Calculated properties

With transition-state theory on optB88-vdW//r2SCAN+rVV10, we obtain for dicobalt hexacarbonyl tert-butylacetylene adsorbed on a full inhibitor layer of butanethiol (bound by BuSH → C4H9S* + ½ H2; 5.7 per nm²) on clean (0001) surface of ruthenium (in-plane cell area 1.57 nm², pressure of the gas 10 Pa) (remark: not checked against measurements; with estimated vibrations) a log₁₀ of the equilibrium fractional surface coverage of the undissociated molecule at 250 °C, reactions excluded of -7.1. With transition-state theory on r2SCAN+rVV10, we obtain for bis(1-dimethylamino-2-propoxo)copper adsorbed on clean (111) surface of copper (in-plane cell area 1.48 nm², pressure of the gas 10 Pa) (remark: a lower, reacted state exists) a log₁₀ of the equilibrium fractional surface coverage of the undissociated molecule at 250 °C, reactions excluded of 0.0. With transition-state theory on optB88-vdW//r2SCAN+rVV10, we obtain for bis(1-dimethylamino-2-propoxo)copper adsorbed on clean (100) surface of TiN (in-plane cell area 1.78 nm², pressure of the gas 10 Pa) (remark: not checked against measurements; the adsorbed molecule has a nearly broken bond) a log₁₀ of the equilibrium fractional surface coverage of the undissociated molecule at 250 °C, reactions excluded of 0.0. Calculations on bis(N,N'-diisopropylacetamidinato)manganese adsorbed on a full inhibitor layer of (dimethylamino)trimethylsilane (bound by SiMe3(NMe2) + H* → SiC3H9* + C2H7N; 0.7 per nm²) on methyl-functionalized amorphous SiO2 (model of SiOCH) with 2.8 Si-CH3/nm² and 1.4 OH/nm² (in-plane cell area 1.45 nm², pressure of the gas 10 Pa) with transition-state theory on optB88-vdW//r2SCAN+rVV10 (remark: not checked against measurements; one patch of a glass that a learned potential made; the slab may have a lower form; with estimated vibrations) yield a log₁₀ of the equilibrium fractional surface coverage of the undissociated molecule at 250 °C, reactions excluded of -3.3.